First-principles data

## interfacial Sn in the Cu(111)/Al2O3(0001) coincidence interface (alpha polymorph of Al2O3, Al-terminated), one solute atom per 0.72 nm², matched at 13:4 surface cells, rotated by 13.9°, Al2O3 strained by -4.2% and -4.2%
GGA-PBEsol results
remark: the same calculation in r2SCAN missed its lab check; an idealized interface, with no sites tried inside the Al2O3; the cell's two interfaces act on each other across the thin layer; the fracture surfaces are metastable
Δ(2γ_int) per solute atom in the Rice-Wang model, solute on the Cu fracture surface (negative = embrittling): -0.99 eV

## W at the Mo(110)/β-Si3N4(0001) coincidence interface, one solute atom per 1.05 nm², matched at 15:2 surface cells, rotated by 19.5°, Si3N4 strained by 3.6% and 1.5%
r²SCAN results
remark: this method missed its lab check; an idealized interface, with no sites tried inside the Si3N4; may not be fully relaxed
Δ(2γ_int) per solute atom in the Rice-Wang model, solute on the Mo fracture surface (negative = embrittling): 0.03 eV
work of separation with solute minus that without, per area (solute on the Mo side of the fracture): 0.00 J/m^2